Calculated properties

| Crystal | Symmetry | Case | Theory | Remark | Result |
|---|---|---|---|---|---|
| gaseous Ni(CO)3(NMe3) | - | - | PBE0-D3(BJ) | - | dipole moment 4.50 D; HOMO energy -6.45 eV; theoretical HOMO-LUMO gap 5.32 eV; zero-point energy 386.8 kJ/mol; standard entropy at 298 K 476 J/(mol K); harmonic wavenumber of the strongest infrared band 2091 cm-1 |
| cubic ordered In0.75Al0.25As | P-43m | Sb substitutional on Al, alloy with an ordered atomic arrangement | DD-RSH-CAM | - | zero phonon line (hole capture at charge +1) 0.74 eV; relaxation energy (hole capture at charge +1) 0.22 eV; mean phonon energy (hole capture at charge +1) 22 meV; lower bound on the Huang Rhys factor (hole capture at charge +1) 9.9; classical barrier to nonradiative capture (hole capture at charge +1) 0.32 eV; emission peak if radiative (hole capture at charge +1) 0.53 eV |
| 2H-molybdenum diselenide | P6_3/mmc | C substitutional on Se | r²SCAN+rVV10 | - | unpaired electrons (charge 0) 0.0; unpaired electrons (charge -1) 1; local moment on the C atom (charge -1, in its PAW sphere) 0.20 μB |
| cubic titanium mononitride | Fm-3m | biaxial tension, εxx = εyy, σzz = 0, z ⊥ (111) | DFT (r2SCAN) | past the first instability in r2SCAN | strain energy (at 10% biaxial strain) 294.1 meV/atom; strain energy (at 12% biaxial strain) 407.7 meV/atom; strain energy (at 14% biaxial strain) 533.5 meV/atom; strain energy (at 16% biaxial strain) 668.1 meV/atom; strain energy (at 18% biaxial strain) 807.5 meV/atom; strain energy (at 19% biaxial strain) 876.9 meV/atom |